DFT results

Task: estimate the r2SCAN result for Pr2Li2Ge3 (Cmcm, No. 63).
Answer: per-atom electron population of the occupied Pr(5d) states 2.2, praseodymium 5d band centre (filled states only, Fermi level at zero) -2.20 eV, per-atom electron population of the occupied Ge(4s) states 1.4, germanium 4s band centre (filled states only, Fermi level at zero) -8.45 eV, per-atom electron population of the occupied Ge(4p) states 3.1 and germanium 4p band centre (filled states only, Fermi level at zero) -2.32 eV

Task: estimate the r2SCAN result for Ga2PdRh2 (P4/mbm, No. 127).
Answer: width of the hyperbolic region 0.00 eV and mean interband ε″ (800–2500 nm) 44